First-principles data

formula & symmetry & system & method & remark & log10 of the permeability in atoms/(m s) (100 °C) & log10 of the permeability in atoms/(m s) (400 °C) & log10 of the permeability in atoms/(m s) (800 °C) \\
\hline
Hf & #194 & F_i migration, direction of maximum diffusivity, only weakly anisotropic, in 1 bar HF + 1 bar H2, extrapolated from the dilute limit ignoring compound formation & PBEsol + harmonic transition-state theory on rescaled r2SCAN geometries and vibrations & not checked against measurements; beyond the dilute limit, so only a formal value & 8.6 & 12.7 & 14.7 \\